First-principles data

Calculations on monoclinic Li2Pu3S6U in C2/m, monoclinic with r2SCAN yield a formation energy of -1.9 eV/atom. Calculations on tetragonal AuMnPdZn in I-4m2, tetragonal with r2SCAN yield a states at Fermi level with spin-orbit coupling of 0.30 per eV per atom. With r2SCAN, we obtain for orthorhombic LiCl·H2O in Cmcm, orthorhombic a quadrupole coupling size (H) of 0.251 MHz, a highest NQR line (H) of 0.196 MHz, a field gradient Vzz (Cl) of 0.87 ×10²¹ V/m², a field gradient's asymmetry (Cl) of 0.91, a quadrupole coupling size (Cl) of 1.71 MHz and a highest NQR line (Cl) of 0.967 MHz. With r2SCAN+rVV10, we obtain for triclinic C10H4Cl2N2S in P-1, triclinic a distance to the next valence band of 0.19 eV. With r2SCAN, we obtain for rhombohedral Ni2S3 in R-3, rhombohedral a magnetic moment of 0.0 μB/atom. Calculations on TiNiZn in Cmcm with r2SCAN yield a volume of 13 Å³/atom. Calculations on MgIn2P2 in P63/mmc with r2SCAN yield a formation energy of -0.4 eV/atom. With r2SCAN, we obtain for Ba2Mg6Zn3 in P-62m a reflectance (450 nm) of 59 %, a reflectance (550 nm) of 61 %, a reflectance (633 nm) of 72 % and a reflectance (650 nm) of 75 %.